Computed values

ruthenium (Ru) in P6$_{3}$/mmc, interstitial H paired with Cl sitting off-centre in the Ru vacancy, supercell: 96 sites, separation: 2.13 Å, shared host neighbors: none, Ru neighbors: 3 for Cl, 3 for H by r2SCAN => shortest hydrogen-ruthenium distance 1.77 Å